* CoFe₃Y₂ (R-3m): r²SCAN volume 16 Å³ per atom
* CaN₄Nb₂ (P2/c): r²SCAN+rVV10 volume 14 Å³ per atom